Within HISS+SOC, In3P2Sb in Cmc2_1, #36 is found to have a calculated VBM–CBM gap of 0.84 eV.